Calculated properties

At the rev-vdW-DF2 level, the reaction Ru(C6H6)(chd)* + O* → Ru(cyclo[CH2CHCHCHCHCH])(C6H6)* + OH* on Ru(0001) (chd: 1,3-cyclohexadiene) shows a carbon-hydrogen distance in the activated complex (bond being broken) of 1.64 angstrom, a H-O separation at the saddle point for the nascent bond of 1.07 angstrom, an absolute value of the transition-state imaginary frequency, frozen slab of 373 cm⁻¹, a net atomic Bader charges summed over the adsorbate in the transition state of -0.42 e and a zero-point vibrational energy correction to the forward reaction barrier of -0.13 eV.
According to rev-vdW-DF2, formation of cyclo[C(CCH)CCHCHCHCH]* and H* from cyclo[C(CCH)CHCHCHCHCH]* on the Mo(110) facet has a carbon-hydrogen distance in the activated complex (bond being broken) of 1.57 angstrom, an absolute value of the transition-state imaginary frequency, frozen slab of 1148 cm⁻¹, a net atomic Bader charges summed over the adsorbate in the transition state of -2.19 e and a zero-point vibrational energy correction to the forward reaction barrier of -0.16 eV.